DFT results

## Ga-Zn-O in the amorphous phase (Ga:Zn at. ratio 5:1), Ga atom (bonded to 4 O at 1.81 to 1.87 Å), melt-quench model no. 1, without defects
LAK on r2SCAN geometries results
remark: such values missed their lab check; a learned potential made the glass; the sign means little, as η is near 1
⁷¹Ga quadrupole coupling constant (C_Q): -11.0 MHz

## Ga-Zn-O in the amorphous phase (Ga:Zn at. ratio 2:1), Ga atom (bonded to 5 O; 3.59 Å from the defect) at an O vacancy holding one H (charge +1; as H on metal; the missing O was bonded to 2 Ga and 1 Zn; nearest metals Ga at 1.8 Å, Zn at 2.2 Å, Ga at 2.8 Å, Ga at 3.1 Å and Ga at 3.3 Å)
r2SCAN results
remark: such values missed their lab check; a learned potential made the glass
⁷¹Ga quadrupole coupling constant (C_Q): 10.8 MHz
quadrupolar asymmetry parameter ηQ: 0.84

## In-Ga-O in the amorphous phase (In:Ga at. ratio 1:5), Ga atom (bonded to 5 O at 1.90 to 2.03 Å), melt-quench model no. 1, without defects
r2SCAN results
remark: such values missed their lab check; a learned potential made the glass
⁷¹Ga quadrupole coupling constant (C_Q): -21.0 MHz
quadrupolar asymmetry parameter ηQ: 0.87

## amorphous In-Ga-Zn oxide (In:Ga:Zn = 2:1:3), Ga atom (bonded to 4 O at 1.83 to 1.88 Å), defect-free, quenched sample 1
LAK on r2SCAN geometries results
remark: such values missed their lab check; a learned potential made the glass
⁷¹Ga quadrupole coupling constant (C_Q): -19.8 MHz